Simulation summary

Compound  Symmetry  Case  Functional  Remark  Result
hexagonal NbSeTe  P6_3mc, No. 186  -  PBE+D3(BJ)  doubtful  density of states within about 0.4 eV of the Fermi energy 0.764 states/eV per atom
orthorhombic Na2MnAlF7 (sodium manganese aluminum fluoride)  Imma, No. 74  -  DFT (r2SCAN)  -  net magnetic moment μ 0.0 μ_B/atom
rhombohedral MoSTe  R3m, No. 160  -2.4% (0001) biaxial strain  optB88-vdW  -  mean atomic volume 21 A^3/atom
orthorhombic ScPb2TaO6 (scandium lead tantalum oxide)  Pmm2, No. 25  +2% (001) biaxial strain, out-of-plane dimension fixed  DFT-PBEsol  -  mean NN distance 2.088 Å; shortest bond length from Pb to its first coordination sphere 2.279 Å; maximum first-shell bond length around lead 2.672 Å
ZrMo2O8  P-3m1  -  PBE0@PBE  -  computed minimum direct band gap 5.689 eV
HfVGa4  Pmmm  -  PET-OMat-S (machine-learned potential)  -  bulk elastic modulus 100 GPa
Ca2CuO3  Immm  -  DFT-PBEsol  -  formation energy from the elements -2.3 eV atom⁻¹
YIn4N5  Immm  -  AM05  -  computed band gap Eg 0.0 eV